Calculated properties

NaO2Cl (No. 15), +0.5% uniaxial strain along [001] by DFT (LDA) → V/N 14 Å^3/atom
inverse Heusler Mn2RuSn (No. 216) by PBEsol+DMFT → calculated band gap 0.0 eV
La2Ni3Sn (P-6m2) by DFT-PBEsol → V/N 21 Å^3/atom
RbScC2S6 (No. 148) by DFT-PBEsol → Debye characteristic temperature from elastic data 230.8 K